Calculated properties

* ScAl3N4 (Pm, no. 6): GGA-PBE hole mass (harmonic mean over directions) 3.211 m_e
* HfSSe (P3m1, no. 156): DFT-LDA (remark: without LO-TO splitting) highest zone-center phonon frequency 305 cm⁻¹
* Al3P2As (P3m1), -3.6% uniaxial strain along [0001]: r2SCAN+D3(BJ)-ATM (remark: without LO-TO splitting) highest zone-center phonon frequency 468 cm⁻¹
* YbNb2O6 (P4/mmm, no. 123): GGA-PBEsol (remark: 4f levels left out) computed smallest direct gap 1.965 eV